{"compound": "GaCu5O3S", "space_group": "P21/c, no. 14", "method": "r²SCAN+rVV10", "E_f [eV atom⁻¹]": -0.8}
{"compound": "CaBa3GeN4", "space_group": "C2, no. 5", "method": "r2SCAN meta-GGA", "ρ [g/cm³]": 5.37, "energy relative to competing phases [meV/atom]": 36, "E_coh [eV atom⁻¹]": 4.21}
{"compound": "V2ZnCuO6", "space_group": "P-1, no. 2", "method": "r²SCAN+U", "remark": "the magnetic order is undecided", "max. atomic moment [μB]": 0.76, "saturation magnetisation μ_0M_s [T]": 0.10, "E(lowest non-FM order) − E(FM) [meV per magnetic atom]": 1}
{"compound": "Tc8Mn3Cd2Cu3O24", "space_group": "Pm-3, no. 200", "method": "r²SCAN+U", "magnetization allowing for noncollinear spins [T]": 0.23, "stabilisation of the most favourable collinear or non-collinear magnetic structure with respect to FM [meV per magnetic atom]": 180}
{"compound": "BiAu7Cr", "space_group": "C2/m, no. 12", "method": "r2SCAN meta-GGA", "average volume per atom [Å3/atom]": 19}
{"compound": "KCs5AsI3", "space_group": "P4/nmm, no. 129", "method": "r2SCAN meta-GGA", "average volume per atom [Å3/atom]": 46}
{"compound": "CuMn3Ra2As3Te", "space_group": "P4/nmm, no. 129", "method": "r2SCAN meta-GGA", "magnetization M [μB/atom]": 0.0}
{"compound": "inverse spinel Fe2CoO4", "space_group": "Imma, no. 74", "method": "r²SCAN+U", "magnetization M [μB/atom]": 0.4, "measured": "Fe2CoO4 (spinel, Fd-3m): saturation moment per atom = 0.524 μB (0 K)"}